Calculated properties

| compound | symmetry | system | method | remark | result |
|---|---|---|---|---|---|
| rock-salt NZr | - | Ag on the Zr site, site fraction 1/27 | rev-vdW-DF2 | doubtful: it includes the strain energy of another functional's geometry | substitutional energy 5.26 eV |
| Ba2GeO4 | I4/mmm | - | r2SCAN | - | computed minimum direct band gap 3.571 eV |